DFT results

| Crystal | Space group | Theory | Mean Bader charge (Nb) [e] | Mean Bader charge (Ga) [e] | Mean Bader charge (Al) [e] |
|---|---|---|---|---|---|
| ordered Nb₃Ga₀.₅Al₀.₅ | Pm-3 | r²SCAN | 0.17 | -0.96 | -0.08 |